{"formula": "pre-reaction complex of the gas-phase ligand exchange InH2F + BH3 → InH3 + BH2F", "case": "total electron spin 0", "xc": "ωB97X-D3(BJ)", "d(B–F) for the bond formed by the reaction [angstrom]": 3.54, "Mayer bond order of the new B–F bond made by the reaction": 0.00}
{"formula": "clean (110) surface of molybdenum", "case": "C atom (bonded to 3 H and N; one of 4 alike) of intact adsorbed Zr(NEtMe)4, surface coverage 0.65 nm⁻²", "xc": "r2SCAN+rVV10", "minimum bond distance r_min(C–H) [angstrom]": 1.09, "longest C–H bond length [angstrom]": 1.11, "d_C-N [angstrom]": 1.47, "height relative to the topmost heavy atom of the surface before adsorption [angstrom]": 2.9}